Computed values

Compound	System	Method	Remark	Ionization potential [eV]
BiSbSe3	2D form	PBEsol	-	5.62
BrOV	2D form, biaxially strained in plane by +1.5%	HSE06	doubtful: this k-mesh is coarse for a metal	7.02
ordered W0.5Mo0.5S2	2D form, using the WMoSe4 cell parameters	PBE	-	5.57
AlI3	2D form, biaxially strained in plane by +1%	PBE	-	6.29